r2SCAN gives O6P2Pt [Pmna, no. 53] (temp. 300 K) a 50% quantile of the κL-weighted phonon frequency distribution for a 100 nm grain size of 85 cm^-1 and a 90% quantile of the κL-weighted phonon frequency distribution for a 100 nm grain size of 205 cm^-1. r²SCAN+rVV10 predicts that lead(II) metavanadate [C2/m, no. 12] (temp. 300 K) has a median free path of the heat carriers of 4.6 nm, a κ-weighted median phonon speed of 2.2 km/s and a median lifetime of the phonons responsible for heat conduction of 3.4 ps. HSE06 + SOC predicts that electrons in tungstic oxide [Im-3, no. 204] has a thermoelectric power (TEP) at 300 K with doping of 1e+18 per cubic centimetre of -422 μV K⁻¹, a thermoelectric power (TEP) at 300 K with doping of 1e+19 per cubic centimetre of -233 μV K⁻¹, a thermoelectric power (TEP) at 300 K with doping of 1e+20 per cubic centimetre of -108 μV K⁻¹ and a thermoelectric power (TEP) at 300 K with doping of 1e+21 per cubic centimetre of -44 μV K⁻¹. r2SCAN predicts that BiF7Ge [P21, no. 4] (temp. 300 K) has a 3rd-order/2nd-order force ratio in percent for thermal displacements with classical statistics of 17, a 100 × τ_4ph⁻¹/τ_total⁻¹ for heat-carrying modes of 21 and a coherence contribution to lattice thermal conductivity in percent of 29. r²SCAN + SOC predicts that holes in GePt3 [I4/mcm, no. 140] (remark: The undoped crystal's own electrons and holes change the coefficient by 10 μV/K or more up to 10²¹ per cm³ at 300 K, up to 10²¹ at 600 K and up to 10²¹ at 900 K, and the second set's often at heavier doping and lower temperature too. Those values hang on the overlap, and on giving electrons and holes the same relaxation time. HSE06 gives these bands no gap) has a thermoelectric power (TEP) at 600 K with doping of 1e+18 per cubic centimetre of 31 μV K⁻¹, a thermoelectric power (TEP) at 600 K with doping of 1e+19 per cubic centimetre of 32 μV K⁻¹, a thermoelectric power (TEP) at 600 K with doping of 1e+20 per cubic centimetre of 39 μV K⁻¹ and a thermoelectric power (TEP) at 600 K with doping of 1e+21 per cubic centimetre of 75 μV K⁻¹. r2SCAN gives BaLaRh4 [F-43m, no. 216] a superconducting transition temperature for μ* = 0.10 of 1.6 K and a superconducting transition temperature for μ* = 0.16 of 0.48 K. r²SCAN + SOC predicts that electrons in InSbO4 [P21/c] has a thermoelectric power (TEP) at 900 K with doping of 1e+18 per cubic centimetre of -454 μV K⁻¹, a thermoelectric power (TEP) at 900 K with doping of 1e+19 per cubic centimetre of -261 μV K⁻¹ and a thermoelectric power (TEP) at 900 K with doping of 1e+20 per cubic centimetre of -100 μV K⁻¹. PBEsol + SOC predicts that Ga4MgYb [P-6m2, no. 187] has a ħω_max of 30 meV.